First-principles data

crystal; space group; case; experimental value; method; remark; result
hexagonal GaBNP; P6̄m2; -; -; r²SCAN+D3(BJ); -; CBM effective mass 0.25 m0
PbSnAsBi; R3m; -; -; DFT-PBE; -; "electronic density of states near the Fermi level (within about 0.2 eV) 0.435 states/eV per atom; Fermi velocity averaged over the Fermi surface 6.945 10⁵ m/s"
rhombohedral TiMo₃; R3̄m; -; -; DFT-PBE; -; mean atomic volume 15.9 A^3/atom
tetragonal Pb₂TiSnO₆; P4/mmm; -; -; PW91; -; theoretical bandgap 1.84 eV
monoclinic Mg₂SnSiO₆; Cm; -; -; mBJ; -; CBM effective mass 0.60 m0
rhombohedral ScZnInO₄; R3m; -; -; LDA+U; -; CBM effective mass 0.27 m0
trigonal ZrW₅N₆; P3̄1m; under uniaxial strain of -1% in the [11̄00] direction; -; PW91; -; electronic density of states near the Fermi level (within about 0.4 eV) 0.434 states/eV per atom
trogtalite (cobalt diselenide); -; -; formation enthalpy -0.32 eV/atom (298.15 K, from cell measurements at 343 to 431 K, electrochemical cell); DFT-PBEsol; -; formation energy -0.38 eV atom⁻¹
cubic lead sulfide; Fm3̄m; constrained to the PbSe lattice; unstrained PbS (rocksalt, Fm-3m): smallest direct gap 0.41 eV (300 K); GW (G0W0@PBE); -; theoretical minimum direct band gap 0.969 eV
Zn5S4Se; R3m; -1% uniaxial strain along [0001]; -; PET-OMat-S (machine-learned potential); -; mean atomic volume 20.8 A^3/atom
hexagonal YVCo₃B; P6/mmm; -; -; DFT-PBE; -; net spin moment 0.00 μ_B/atom
orthorhombic ZrSn₂GeO₈; Cmm2; -; -; DFT (LDA); -; hole effective mass m_h* harmonically averaged over directions 1.549 m0
monoclinic MgCd₂ZnO₄; Cm; P = 5 GPa; -; DFT-PBEsol; -; theoretical bandgap 0.38 eV
tetragonal BiSH; P4/nmm; -; -; PBE+D3; -; hole effective mass m_h* harmonically averaged over directions 0.493 m0
tetragonal KLiSe; P4/nmm; -; -; PBE+D4; without LO-TO splitting; highest optical phonon frequency at Γ 370 cm^-1
tetragonal La₂PbS₄; I4̄2d; -; -; DFT-PBEsol; -; hole effective mass m_h* harmonically averaged over directions 0.877 m0